Computed values

- trigonal Ca<sub>3</sub>Cu<sub>2</sub>Ni<sub>2</sub>As<sub>4</sub> in P-3m1, no. 164, Ti-on-Ca substitution (Ti<sub>Ca</sub>) (next to 6 As and 6 Cu), 1 in 9: r²SCAN+rVV10 (remark: doubtful: it includes the strain energy of another functional's geometry) substitution energy 2.10 eV
- tetragonal Mg<sub>4</sub>CuGa in I422, no. 97, Cd-on-Mg substitution (Cd<sub>Mg</sub>), 1 in 16: PBEsol substitution energy 0.02 eV
- tetragonal Mg<sub>3</sub>Pt<sub>12</sub>Ge in P4/mmm, no. 123, Cd-on-Mg substitution (Cd<sub>Mg</sub>) (site 1 of 2), 1 in 6: SevenNet-0 (machine-learned potential) substitution energy 1.69 eV
- wolframite-type GaTaO4 in P2/c, Zn substituting for Ta, 1 in 4: WC (remark: doubtful: it includes the strain energy of another functional's geometry) substitution energy 11.08 eV